(-111)-oriented monoclinic HfO<sub>2</sub> after surface hydroxylation (2.3 × 10¹⁴ terminal and 2.3 × 10¹⁴ bridging OH groups/cm²), surface O atom (bonded to Hf, and to Hf of the adsorbate; level with the adsorbate-free surface's top heavy atom) beside the adsorbed product of the step O-H* + O-HfI3* → (O)2HfI2* + HI (earlier: HfI4 binds at O-H and loses I as HI), 0.76 nm⁻² coverage | r2SCAN on r2SCAN+rVV10 geometries (remark: the product may have lower forms) | atoms-in-molecules (AIM) charge on O in the ground state: -1.19 e | Q<sub>Bader</sub> of O (final state, incl. core-hole charge): -0.72 e
amorphous InGaZnO<sub>4</sub> at zero adsorbate coverage, etch step HF(g) → F (on 1 Ga) + H (on 1 O) (HF splitting its H-F bond, starting over Ga and O), 1.16 nm² supercell | ωB97M-V//r2SCAN+rVV10 (remark: not checked against measurements; one patch of a glass that a learned potential made) | E<sub>ads</sub> before reaction (negative = bound): -0.49 eV | ΔE from the separated reactants to the product: -1.78 eV
reaction Al(N(CH3)2)2(CH3)* → Al(N(CH3)2)2* + CH3* on Al-terminated γ-TiAl(110) | harmonic transition-state theory on optB88-vdW//rev-vdW-DF2 (remark: the same calculation in rev-vdW-DF2 missed its lab check on barriers; the saddle has no imaginary mode on a rigid slab) | 200 °C forward rate constant, log10(k/s⁻¹): 4.9 | 300 °C forward rate constant, log10(k/s⁻¹): 6.4 | 400 °C forward rate constant, log10(k/s⁻¹): 7.4 | log10(k<sub>rev</sub>/s⁻¹) at 300 °C, per site at unit coverages: 7.7 | log10 of the reactive sticking coefficient at 300 °C: 0.0
fourth transition state in the aqueous cleavage of the Si-N bond of Si(NH2)3-N(CH3)SiH3 (a cluster model of SiCN) by acid hydrolysis with H3O⁺, 3 further explicit waters, etchant at 1 mol/L, associative path; at this point: Si-O forms and 2 H transfers | B3LYP-D4/C-PCM | Si-N bond distance (bond to the leaving group): 1.776 Å | imaginary frequency magnitude: 1023 cm⁻¹ | Si···O distance for the bond being formed: 2.045 Å | angle between the incoming and leaving groups at the reaction center: 175 degrees